Pd3Cu (space group I4/mmm, No. 139), neutral Pd vacancy (VPd) (site 1 of 2), supercell of 32 atoms by PBEsol (remark: doubtful) -> DOS within ~0.4 eV of E_F 1.056 states/eV per atom
V2CP MAX phase, substitutional Cr on the vanadium site (Cr_V), 25% Cr-doped by PW91 -> DOS within ~0.4 eV of E_F 0.698 states/eV per atom
Ti2C (space group Fd-3m) by r2SCAN -> DOS within ~0.4 eV of E_F 0.506 states/eV per atom
CsCl-type LaHg (space group Pm-3m, No. 221), substitutional Hf on the La site (HfLa), 1/16 substitution by rSCAN (remark: doubtful) -> DOS within ~0.4 eV of E_F 1.070 states/eV per atom
W3GeSi5 (space group Cm, No. 8), substitutional Ga on the Si site (GaSi) (site 1 of 5), 1/15 substitution by r2SCAN -> DOS within ~0.4 eV of E_F 0.160 states/eV per atom
ordered PdTe0.75S1.25 (space group R3, No. 146) by PBE -> DOS within ~0.4 eV of E_F 0.527 states/eV per atom
Hf4CN3 (space group Cmmm, No. 65) by r2SCAN -> DOS within ~0.4 eV of E_F 0.241 states/eV per atom
fluorite-type NbH2 (space group Fm-3m) by r2SCAN -> DOS within ~0.4 eV of E_F 0.342 states/eV per atom
ZrTiVN3 (space group P-3m1, No. 164), substitutional S on the N site (S_N) (next to 6 Zr), 16.7% S-doped by r2SCAN -> DOS within ~0.4 eV of E_F 0.629 states/eV per atom
VW (space group Cmmm), Ti substituting for V, 12.5% Ti by LDA -> DOS within ~0.4 eV of E_F 0.954 states/eV per atom
TiNbO4 (space group Pmma, No. 51), substitutional Ru on the Ti site (RuTi), 1/4 substitution by MS2 -> DOS within ~0.4 eV of E_F 0.159 states/eV per atom
niccolite (nickel arsenide), (11-20) facet, d_slab = 5.5 Å by PBEsol -> DOS within ~0.4 eV of E_F 0.674 states/eV per atom
SrPtAs (space group P63/mmc) by LDA (remark: doubtful) -> DOS within ~0.4 eV of E_F 0.540 states/eV per atom
Ti4AlSi3 (space group I4/mmm, No. 139) by PBE -> DOS within ~0.4 eV of E_F 0.639 states/eV per atom
D023 hafnium trialuminide, substitutional Mo on the Hf site (MoHf), 1/10 substitution by r2SCAN+SOC -> DOS within ~0.4 eV of E_F 0.291 states/eV per atom
Zr2Fe3Ga (space group P6_3/mmc, No. 194) by PBEsol -> DOS within ~0.4 eV of E_F 0.712 states/eV per atom, spin polarization near E_F 2.46 %, max. atomic spin moment m_s 1.482 μ_B